r2SCAN+rVV10 predicts that orthorhombic Ti2Ag2P2S11(0 0 1) in Pnma (terminated by 3 S, with 2 Ti beneath, from the bulk band edges) has a VBM depth below vacuum of 5.7 eV.
HSE06 predicts that the (10-10) surface of 8H-ZnS in P63mc (ending in Zn3S3 over Zn3S3, from the bulk band edges) has a VBM depth below vacuum of 7.0 eV. When ZnS (phase not stated) is measured, the ionisation energy is 7.6 eV.
HSE06 predicts that the (11-1) surface of BaW2O6 in C2/m (ending in 2 O over W, from the bulk band edges) has a VBM depth below vacuum of 5.0 eV.
r²SCAN predicts that tetragonal Ti2Cu2Nd2Ba2O11(1 0 1) in P4/mmm (terminated by half a layer of Nd, with CuO2 beneath, from the bulk band edges) (remark: 4f levels left out) has a VBM depth below vacuum of 4.3 eV.